Computed values

According to r2SCAN, Ga4SbAs3 (space group Amm2, orthorhombic) has an energy of mixing ΔE_mix (reference states: GaAs and GaSb, both in space group P42/mnm) of 26.25 meV atom⁻¹.